First-principles data

α-quartz silica [P3_221, no. 154], O vacancy (V_O), defect charge of 0 by r²SCAN (remark: the vacancy's electrons may be shared out unevenly) -> Bader charge of Si (one atom 4.0 Å from the defect's centre) 3.23 e, Bader charge of O (one atom 5.2 Å from the defect's centre) -1.62 e
Si(100)-(2×1), with one H on each dimer atom, surface Si atom (bonded to H and 2 Si, and to S of the adsorbate; 0.1 Å above the adsorbate-free surface's top heavy atom; one of 2 alike) beside adsorbed atomic S, coverage 0.85 per nm² by r²SCAN on r²SCAN+rVV10 geometries (remark: a bond of the surface opens) -> Bader charge of Si (ground state) 1.30 e, Bader charge of Si (with the core hole, counting its charge) -0.02 e
4H-silicon carbide [P6_3mc, no. 186], P-on-C substitution paired with interstitial O (P_C–O_i), 4H polytype, charge -1, on the C site with 4 Si at 1.89 Å, atom: Si with 1 O at 1.65 Å, 3 C at 1.91 to 1.92 Å and 1 P at 2.19 Å, 1.6 Å from the defect by r²SCAN -> Bader charge of Si (ground state) 2.80 e, change in the Bader charge of Si (from the perfect crystal) 0.07 e
pristine β-Si3N4(0001), surface Si atom (bonded to 3 N, and to N of the adsorbate; 0.1 Å below the adsorbate-free surface's top heavy atom) beside the adsorbed product of the step Hf(NEtMe)4 → Hf(NEtMe)3* + NEtMe*, coverage = 0.67/nm2 by r²SCAN on r²SCAN+rVV10 geometries (remark: the surface is metastable, as it has a lower form; the product may have lower forms) -> Bader charge of Si (ground state) 3.06 e, Bader charge of Si (with the core hole, counting its charge) 2.99 e